Simulation summary

Crystal	Space group	System	Functional	Remark	Result
SnCuAu$_4$Mg$_2$	R$\bar{3}$m, no. 166	neutral vacancy on the Mg sublattice, 32-atom cell, from the pure elements	HSE06 hybrid DFT	doubtful: it includes the strain energy of another functional's geometry	formation energy 1.1 eV
Al$_4$InP$_4$As	Imm2, no. 44	(0 1 0) facet, 7.9 Å film	HSE06 hybrid DFT	-	calculated smallest direct gap 1.914 eV
Zr$_2$Te	C2/m, no. 12	(1 0 0) facet, 22.8 Å film	r2SCAN meta-GGA	-	calculated band gap 0.0 eV
ordered InSe$_{0.5}$S$_{0.5}$	P6$_3$mc, no. 186	neutral vacancy on the In sublattice (site 2 of 4), 48-atom cell	rVV10	doubtful: the moment doesn't fit the electron count, so bands are partly filled on this k-mesh	net spin moment of the cell 0.760 μB; largest spin moment on one atom 0.136 μB
L12 Rh$_3$Ti	-	Ru atom occupying a Ti lattice site, 1 in 8	DFT (PBEsol)	-	density of states within about 0.4 eV of the Fermi level 0.834 states/eV per atom
hexagonal Pt$_3$U	-	(0001) facet, 7.4 Å film	DFT (PBEsol)	-	density of states within about 0.2 eV of the Fermi level 1.851 states/eV per atom; spin polarisation near the Fermi level 86.57 %; largest spin moment on one atom 1.594 μB
ZnY$_4$Se$_3$	I4/mmm, no. 139	Cl atom occupying a Se lattice site (site 1 of 2), 1 in 12	r²SCAN+D3(BJ)	-	density of states within about 0.4 eV of the Fermi level 0.404 states/eV per atom
B$_5$P$_2$AsSb$_2$	C2, no. 5	-	r2SCAN meta-GGA	-	hole mass (harmonic mean over directions) 0.258 m_e
ScGeNbO$_6$	P4$_2$nm, no. 102	Fe atom occupying a Ge lattice site, 25% Fe	HSE06 hybrid DFT	-	calculated widest gap near the Fermi level 1.709 eV; calculated gap between filled and empty levels 1.709 eV; net spin moment of the cell 4 μB; largest spin moment on one atom 3.449 μB
La2PtN2	Fmmm	-	r2SCAN meta-GGA	-	lattice constant a 5.287 Å; lattice constant b 5.287 Å; lattice constant c 12.77 Å; density 9.322 g/cm³; mean distance to the nearest neighbour 2.210 Å; mean distance from Pt to its 2 nearest neighbours 2.100 Å
Co2Al2Ge	P-3m1	neutral Al-on-Ge antisite, 30-atom cell	DFT (PBEsol)	-	density of states within about 0.4 eV of the Fermi level 0.638 states/eV per atom
Mn$_2$InScO$_6$	R3, no. 146	Ge atom occupying an In lattice site, 1 in 4	r2SCAN meta-GGA	-	substitution energy 0.8 eV
NiB4	R-3m	-	PET-OMat-S (machine-learned potential)	-	formation energy 0.0 eV per atom
indium nitride	-	Se atom occupying an In lattice site, 1 in 24	vdW-DF-cx	doubtful: it includes the strain energy of another functional's geometry	substitution energy 3.7 eV
SnAg$_4$	I4/m, no. 87	(1 1 0) facet, 9.2 Å film	HISS	-	density of states within about 0.2 eV of the Fermi level 0.246 states/eV per atom
ScPd2In2	P-3m1	(10-10) surface, 11.8 Å film	r2SCAN meta-GGA	-	surface energy 1.4 J/m²
ScYSi	I4/mmm, no. 139	(1 0 0) facet, 6.3 Å film	r2SCAN meta-GGA	-	density of states within about 0.2 eV of the Fermi level 1.289 states/eV per atom
MgLi$_2$I$_4$	Cmmm, no. 65	Se atom occupying an I lattice site (5-fold site), 1 in 16	HSE06 hybrid DFT	-	lattice constant a 8.490 Å; lattice constant b 12.08 Å; lattice constant c 4.182 Å; mean distance from the doped site to its 5 nearest neighbours 2.784 Å; change in volume per atom -0.772 %
SnMg$_4$SiO$_8$	P3m1, no. 156	neutral Sn self-interstitial, 42-atom cell	evGW@r²SCAN	-	calculated widest gap near the Fermi level 4.721 eV; calculated gap between filled and empty levels 4.721 eV
HfTiNi2Cu2Ga2	P-4m2	neutral Ga-on-Ti antisite, 32-atom cell	HSE06 hybrid DFT	-	density of states within about 0.4 eV of the Fermi level 0.298 states/eV per atom
Ga2Al2NP3	R3m	(11-20) surface, 5.5 Å film	DFT-LDA	-	electron affinity 4.8 eV
Fe$_2$V$_3$	P4/mmm, no. 123	(1 1 0) facet, 8.1 Å film	r2SCAN meta-GGA	doubtful	density of states within about 0.2 eV of the Fermi level 0.833 states/eV per atom; spin polarisation near the Fermi level -1.14 %; largest spin moment on one atom 1.955 μB
CaZrN2	Imma	-	r2SCAN meta-GGA	-	lattice constant a 6.616 Å; lattice constant b 9.469 Å; lattice constant c 6.697 Å; density 5.044 g/cm³; mean distance to the nearest neighbour 2.295 Å; mean distance from Ca to its 6 nearest neighbours 2.416 Å
Pb2SeTe	Pmmn	neutral Pb interstitial, 32-atom cell, from the pure elements	HSE06 hybrid DFT	doubtful: it includes the strain energy of another functional's geometry	formation energy 2.2 eV